## K3In3Bi2 (space group Cmcm), (011) surface
r2SCAN results
workfunction: 3.21 eV

## Sn3Hf5 (space group P6_3/mcm), (10-10) facet
r2SCAN results
surface energy σ: 1.58 J/m2

## cobalt manganite (space group I4_1/amd), temperature: 300, mass of: Co, mass: 24.3
Boltzmann equation in r2SCAN+U, with Co's mass set to 24.3 results
remark: without scattering by spins
r2SCAN+U phonon thermal conductivity in the b direction at room temperature from the Boltzmann transport equation with one element's atomic mass changed: 23.28 W/m-K
phonon thermal conductivity in the c direction at room temperature from the BTE with r2SCAN+U force constants and an artificial mass for one element: 14.37 W/m-K

## Cd3CaSe4 (space group I-42m)
HSE06 results
calculated smallest direct gap: 2.20 eV